First-principles data

| crystal | symmetry | system | theory | remark | result |
|---|---|---|---|---|---|
| gas-phase reaction Si(NMe2)3(NiPr2) → SiH(NMe2)3 + iPrN=CMe2 | - | - | ωB97M-V//PBE0-D3(BJ) | not checked against measurements | ΔH_298K for the reaction 126.7 kJ mol⁻¹; Gibbs free energy of reaction at 298 K and 1 bar 59 kJ mol⁻¹; Gibbs free energy of reaction at 500 K and 1 bar 15 kJ mol⁻¹; Gibbs free energy of reaction at 700 K and 1 bar -29 kJ mol⁻¹ |
| a-GaZnO (Ga:Zn = 1:2) | - | O atom (neighbours Ga at 1.83 Å (which has 3 O), Zn at 1.93 Å (4 O), Zn at 1.96 Å (4 O); 2.92 Å from the defect) at an O vacancy (charge +1; the missing O was bonded to 1 Ga and 3 Zn; nearest metals Ga at 2.0 Å, Zn at 2.2 Å, Zn at 2.3 Å, Zn at 2.7 Å and Zn at 3.3 Å) | HSE06 on r²SCAN geometries | not checked against measurements; a learned potential made the glass; this form is never the stable one in HSE06 | isotropic component of the ¹⁷O hyperfine tensor -62.4 MHz; oxygen-17 principal hyperfine parameter A of smallest magnitude -46.0 MHz; intermediate-magnitude ¹⁷O A-tensor principal component -47.1 MHz; principal value of A(¹⁷O) with the largest magnitude -94.1 MHz |
| a-In–Ga–Zn–O with cation ratio In:Ga:Zn = 2:1:1 | - | Ga atom (bonded to 4 O; 3.74 Å from the defect) at an O vacancy (charge 0; the missing O was bonded to 1 Ga and 2 Zn; nearest metals Ga at 1.6 Å, Zn at 1.6 Å, Zn at 2.8 Å, Zn at 3.0 Å and Zn at 3.3 Å) | LAK on r²SCAN geometries | such values missed their lab check; a learned potential made the glass | ⁷¹Ga quadrupole coupling C_Q (eQV_zz/h) -7.6 MHz |
| one Hf atom on free-standing pristine monolayer 1H-MoTe2 | - | - | RPBE on r²SCAN+rVV10 geometries | the same calculation in r2SCAN+rVV10 missed its lab check; the top is a crossing of two electronic states | energy at the top of the pass-through barrier, relative to the atom far from the sheet -0.97 eV |
| gas-phase reaction BH2(CF3) → BH(CF3) + H | - | - | CCSD(T)//PBE0-D3(BJ) | not checked against measurements | enthalpy of bond dissociation at 298 K 447.6 kJ mol⁻¹ |
| monoclinic ZrO2 | P21/c | vacancy of O, charge +1, spin 1/2, on the O site with 3 Zr at a mean 2.09 Å, about C1 symmetry, nucleus: Zr with 6 O at 2.04 to 2.26 Å, with the most spin | DD-PBE0 on HSE06 geometries | not checked against measurements | e²qQ/h (⁹¹Zr) -53.8 MHz |
| single Rh atom on a freestanding h-BN sheet, one layer thick, with a divacancy | - | - | rev-vdW-DF2 on r²SCAN+rVV10 geometries | not checked against measurements; leaving the opening costs more | E_b for penetration through the sheet, from the landing site 0.77 eV |
| Pbcn HfO2 (101) slab in vacuum (8 cation layers) | - | indexed on a 4.9 × 5.7 × 5.2 Å cell, with 3 H2O taken up on each face per 41 Å² cell | PBEsol on r²SCAN+rVV10 geometries | not checked against measurements; sensitive to the arrangement of H | size of the vacuum-level shift from one face to the other 0.00 eV |
| the gas-phase dissociation HiPr-fmd → CH3CHNCHNHCH(CH3)2 + CH3 | - | parent molecule: N,N'-diisopropylformamidine | B2GP-PLYP-D3(BJ)//ωB97X-D3(BJ) | not checked against measurements | BDE(0 K) 3.23 eV |
| dehydrated amorphous SiO2 with strained, exposed Si sites and 1.4 free OH/nm² | - | surface Si atom (bonded to 4 O, and to N of the adsorbate; 1.5 Å below the adsorbate-free surface's top heavy atom) beside intact adsorbed 1,2,4-triazole, coverage 0.69 per nm² | PBEsol ΔSCF on r²SCAN+rVV10 geometries | its lab check passed, but had no case like this; one small patch, and a learned potential made the glass; the surface is metastable, as it has a lower form | Si 2p3/2 binding energy (referenced to the vacuum level of the adsorbate-free surface, calibrated to one measured line) 109.02 eV; E_B(Si 2p3/2) − E_B(substrate Si 2p3/2) 0.45 eV |
| wurtzite ZnO | - | Ni_Zn, charge +1, 3 unpaired electrons, no free-carrier scattering, 1e20 defects/cm³ | HSE06 (partly with r²SCAN force constants) + T-matrix and Boltzmann transport | the same calculation in r2SCAN missed its lab check on dopants that give free carriers; the defect's scattering is probably a little low; leaves out scattering by the defect's spin or reorientation | mean phonon-defect scattering rate at 1.5 THz (force-constant perturbation only) 0.35 ns⁻¹; mean phonon-defect scattering rate at 2 THz (force-constant perturbation only) 1.1 ns⁻¹; mean phonon-defect scattering rate at 3 THz (force-constant perturbation only) 8.0 ns⁻¹; mean phonon-defect scattering rate at 4 THz (force-constant perturbation only) 14 ns⁻¹ |
| interstitial H in amorphous In-Ga oxide (In:Ga = 1:2) | - | mean over samples | DD-PBE0 + transition-state theory with r²SCAN prefactors | a learned potential made the glass; the activation energy is too high, to judge by measurements | common logarithm of the defect's diffusion coefficient in cm² s⁻¹, charge state +1, 100 °C -19.8; common logarithm of the defect's diffusion coefficient in cm² s⁻¹, charge state +1, 200 °C -15.9; common logarithm of the defect's diffusion coefficient in cm² s⁻¹, charge state +1, 300 °C -13.3; common logarithm of the defect's diffusion coefficient in cm² s⁻¹, charge state +1, 400 °C -11.5 |
| gas-phase reaction Si2Cl6 → SiCl4 + SiCl2 | - | - | ωB97M(2)//PBE0-D3(BJ) | the same calculation in ωB97M-V missed its lab check on main-group barriers | activation enthalpy at 298 K (one step) 195.4 kJ mol⁻¹ |
| the gas-phase reaction ZnH(OMe) → Zn + MeOH | - | - | CCSD(T)//PBE0-D3(BJ) | not checked against measurements | ΔH_298K for the reaction 29.7 kJ mol⁻¹ |
| bare W(110) | - | reaction MoCp2H2 → MoC10H10* + H* + H* (in which further bonds part too; MoCp2H2 = bis(cyclopentadienyl)dihydridomolybdenum), 1.13 nm² cell, gas at 10 Pa | transition-state theory on optB88-vdW//r²SCAN+rVV10 | r2SCAN+rVV10 missed its lab check on sticking probabilities; assumes that the H is carried off; no saddle was found; other bonds change too; the adsorbed molecule has a nearly broken bond; the path is probably at a poor site; with estimated vibrations | log10(r_net / s⁻¹) per site at 150 °C, competing reactions neglected 2.7; log10(r_net / s⁻¹) per site at 250 °C, competing reactions neglected 4.1; log10(r_net / s⁻¹) per site at 350 °C, competing reactions neglected 4.1; log10(r_net / s⁻¹) per site at 450 °C, competing reactions neglected 4.1 |
| NH2/NH-terminated amorphous Si3N4 (4.3 NH2/nm², 4.3 NH/nm²) | - | tricarbonyl(trimethylenemethane)ruthenium adsorbed, 1.16 nm² cell | ωB97M-V//r²SCAN+rVV10 | not checked against measurements; one patch of a glass that a learned potential made; the slab has a lower form | E_ads of the molecule (negative = bound) -0.72 eV |
| a-InGaZnO4 obtained at a quenching rate of 270 K ps⁻¹ | - | Ga atom (bonded to 4 O; 3.58 Å from the defect) at an O vacancy holding one H (charge +1; as H on metal; the missing O was bonded to 1 In, 1 Ga and 1 Zn; nearest metals Ga at 2.0 Å, In at 2.1 Å, Zn at 2.7 Å, In at 3.1 Å and Ga at 3.4 Å) | HSE06 on r²SCAN geometries | such values missed their lab check; a learned potential made the glass | ⁷¹Ga quadrupole coupling C_Q (eQV_zz/h) 12.3 MHz |
| gas-phase dissociative ionization e⁻ + WCp(CO)2(NO) → WCp(CO)2 + NO⁺ + 2 e⁻ | - | - | r²SCAN-D4//ωB97X-D3(BJ) | not checked against measurements; a ground state's spin is unsure | thermochemical onset at 0 K 14.09 eV |
| gas-phase dissociative electron attachment e⁻ + SiH2(OMe) → SiH(OMe)⁻ + H | - | - | r²SCAN-D4//ωB97X-D3(BJ) | not checked against measurements | thermochemical onset at 0 K 1.94 eV |
| a-In–Ga–Zn–O with cation ratio In:Ga:Zn = 10:1:1 | - | Zn atom (bonded to 4 O and 1 H; to 5 O without the defect; 1.87 Å from the defect) at an O vacancy holding one H (charge -1; as H on metal; the missing O was bonded to 3 In and 1 Zn; nearest metals In at 1.7 Å, In at 2.0 Å, In at 2.3 Å, In at 3.5 Å and In at 3.9 Å) | HSE06 on r²SCAN geometries | such values missed their lab check; a learned potential made the glass; it may ionize in a larger cell; metals trap two of the electrons, and in HSE06 such forms are almost never as stable as charge +1 | nuclear quadrupole coupling constant C_Q of ⁶⁷Zn 12.5 MHz |
| Sc2Ni | Fd-3m | r2SCAN structure | r²SCAN + Boltzmann transport with a constant mean free path | not checked against measurements | relative resistivity change in a transverse magnetic field (orbital effect, averaged over three axes, B times mean free path of 100 T nm) 2.2 %; relative resistivity change in a transverse magnetic field (orbital effect, averaged over three axes, B times mean free path of 1000 T nm) 51 %; longitudinal Lorentz-force magnetoresistance Δρ/ρ_0 (three-axis mean, B × mean free path = 100 T nm) 0.97 %; longitudinal Lorentz-force magnetoresistance Δρ/ρ_0 (three-axis mean, B × mean free path = 1000 T nm) 17 % |
| CH4 on the (0001) surface of ruthenium | - | - | detailed balance with unit sticking on optB88-vdW//rev-vdW-DF2 | the same calculation in rev-vdW-DF2 missed its lab check on binding energies | log10 k_des(200 °C) in s⁻¹ 10.9; log10 k_des(300 °C) in s⁻¹ 11.1; log10 k_des(400 °C) in s⁻¹ 11.1 |
| gas-phase dissociative ionization e⁻ + HfMe(NMe2)2 → HfMe(NMe2) + NMe2⁺ + 2 e⁻ | - | - | ωB97M-V//ωB97X-D3(BJ) | not checked against measurements; the spin-orbit correction may lower a closed shell slightly too much; a ground state's spin is unsure; the ion is taken intact, though it has a lower isomer | thermochemical onset at 0 K 12.60 eV |
| gaseous BH3(thf) | - | name: trihydrido(tetrahydrofuran)boron | ωB97M-V//ωB97X-D3(BJ) | not checked against measurements | vertical ionisation energy (VIE) 10.22 eV; IP_ad 8.56 eV |